ordered Ru2Si0.5Ge0.5 (Pmn21, No. 31) / AM05 / average DOS within approximately ±0.4 eV of the Fermi level: 0.847 states/eV per atom